Simulation summary

In the lab, Rb2MnCl4 (I4/mmm) shows an ordered moment of 4.4 μB (tetragonal, for Mn, 4.2 K). We ran r²SCAN+U+rVV10 on Rb2MnCl4 (rubidium tetrachloromanganate(II)) (I4/mmm) and found that its largest atomic moment is 4.45 μB, its magnetisation is 0.00 T and its lead of parallel spins over the best other order is -33 meV per magnetic atom.
When a (111) slab of Al3Ca2Mn (P4_332) is calculated with r²SCAN, the surface energy is 1.02 J/m².
When YPON2 (Pnma) is calculated with r²SCAN, the net magnetic moment is 0.00 μB per atom.
We ran r²SCAN+rVV10 on Pt2Te3 (P-3m1) and found that its density is 9.06 g/cm³, its cohesive energy is 4.18 eV/atom and its states at Fermi level is 0.46 per eV per atom.